Simulation summary

Compound, Symmetry, System, Theory, Remark, low-temperature effective formation energy at exact stoichiometry [eV]
Al6Re, "Cmcm, orthorhombic", "vacant Al site, 8g Wyckoff site of Al", RPBE + dilute-defect thermodynamics, not checked against measurements, 2.05
Mo5Si3, I4/mcm, "Si on Mo's site, the 4b Mo site", RPBE + dilute-defect thermodynamics, not checked against measurements, 1.56
Al3Hf, I4/mmm, "Hf on Al's site, the 2b Al site, D022 structure", RPBE + dilute-defect thermodynamics, not checked against measurements, 0.98
TiSi (titanium monosilicide), "Pnma, orthorhombic", "Ti interstitial, displacing one Si atom from its lattice site", r2SCAN + dilute-defect thermodynamics, not checked against measurements; it's magnetic in only some functionals, 6.00
Cu2Al3, "P-3m1, trigonal", "vacant Al site, Al site, Wyckoff position 2d", PBEsol + dilute-defect thermodynamics, not checked against measurements, 0.83
RhSi (rhodium monosilicide), "Pnma, orthorhombic", vacant Si site, PBEsol + dilute-defect thermodynamics, not checked against measurements, 2.21
CaSi2, R-3m, "Si vacancy, the 6c Si site whose nearest neighbor is Si at 2.43 Å", r2SCAN + dilute-defect thermodynamics, not checked against measurements, 2.76
Pd2Si, P-62m, "Pd vacancy, the 3f Pd site", RPBE + dilute-defect thermodynamics, "not checked against measurements; the crystal distorts easily, so it may depend on the cell; may depend on the cell's size", 0.89
Re2Al, "I4/mmm, tetragonal", vacant Al site, RPBE + dilute-defect thermodynamics, not checked against measurements, 2.62
ZrSi (zirconium monosilicide), "Cmcm, orthorhombic", vacant Zr site, r2SCAN + dilute-defect thermodynamics, not checked against measurements, 2.27
CoSi2 (cobalt disilicide), "Fm-3m, cubic", Si-on-Co antisite, r2SCAN + dilute-defect thermodynamics, not checked against measurements, 0.56
ScSi (scandium monosilicide), "Cmcm, orthorhombic", off-center Si_Sc, RPBE + dilute-defect thermodynamics, not checked against measurements, 2.63
Os2Al3, "I4/mmm, tetragonal", Al interstitial, RPBE + dilute-defect thermodynamics, not checked against measurements; a host atom left its site as it relaxed, 4.91
Cu3Al, "Pmmn, orthorhombic", "Al-on-Cu antisite, Cu 4e site, a < b", RPBE + dilute-defect thermodynamics, not checked against measurements, 0.33
Hf2Si (dihafnium silicide), "I4/mcm, tetragonal", Si interstitial, r2SCAN + dilute-defect thermodynamics, not checked against measurements, 4.78
LaSi2, I41/amd, interstitial La, PBEsol + dilute-defect thermodynamics, not checked against measurements; may not be converged with the cell's size, 7.17
NiAl (nickel monoaluminide), "Pm-3m, cubic", Al-on-Ni antisite, r2SCAN + dilute-defect thermodynamics, not checked against measurements, 2.11
HfSi2 (hafnium disilicide), "Cmcm, orthorhombic", "vacant Si site, Wyckoff 4c site of Si, shortest interatomic distance 2.39 Å (to Si)", r2SCAN + dilute-defect thermodynamics, not checked against measurements, 0.61
Ru2Si, Pnma, "Si on Ru's site, the 4c Ru site whose nearest neighbor is Si at 2.45 Å", r2SCAN + dilute-defect thermodynamics, not checked against measurements, 1.04
Zr4Al3, "P6/mmm, hexagonal", "Al-on-Zr antisite, Wyckoff position 2e (Zr)", RPBE + dilute-defect thermodynamics, not checked against measurements, 1.43
Al2Ca, "Fd-3m, cubic", Al interstitial, RPBE + dilute-defect thermodynamics, not checked against measurements; a host atom left its site as it relaxed, 2.84
Al3Ni, "Pnma, orthorhombic", "vacant Al site, 8d Wyckoff site of Al", RPBE + dilute-defect thermodynamics, not checked against measurements, 1.42
VSi2 (vanadium disilicide), "P6222, hexagonal", vanadium interstitial, PBEsol + dilute-defect thermodynamics, not checked against measurements; a host atom left its site as it relaxed; may not be converged with the cell's size, 5.76
Pt2Al3, P-3m1, "Al vacancy, the 1a Al site", r2SCAN + dilute-defect thermodynamics, not checked against measurements, 1.76